Simulation summary

Compound & Case & Functional & Remark & ε(0/-1) − E_VBM, GaN [eV] & Energy from the 0/-1 defect transition level up to the GaN CBM [eV] & 0/-1 trap level above the valence band edge of amorphous Al₂O₃ [eV] & E_CBM(a-Al₂O₃) − ε(0/-1) [eV] & ε(-1/-2) − E_VBM, GaN [eV] & Energy from the -1/-2 defect transition level up to the GaN CBM [eV] \\
\hline
O interstitial near the Al₂O₃/GaN(0001) interface & 3.1 Å into the amorphous Al2O3 from interface 1, the Ga face, (0001), of GaN against Al2O3, bonded to 2 Al + 1 O at charge 0, bonded to 3 Al at charge -2 & HSE06 & one site in one model; a metastable level; this method missed its lab check & 1.29 & 1.92 & 2.04 & 3.40 & 0.79 & 2.42 \\